{"compound": "EtOH adsorbed on Ge(111), with one Cl on each top Ge atom", "system": "coverage 0.80 per nm², intact", "method": "r²SCAN+rVV10", "shortest nonbonded H···Cl distance between adsorbate H and surface Cl [Å]": 2.64}
{"compound": "h-BN", "system": "V_N–Mg_B, at the measured lattice, charge -2, atom: Mg with 3 N at 1.92 to 2.34 Å and 2 B at 2.29 to 2.30 Å, part of the defect", "method": "PBEsol ΔSCF on r²SCAN geometries", "remark": "such values missed their lab check, which had only other elements; the frozen core may make Mg's shifts 10 to 20% too large", "Mg 2p core-level shift with respect to Mg_B in the -1 charge state [eV]": -0.68}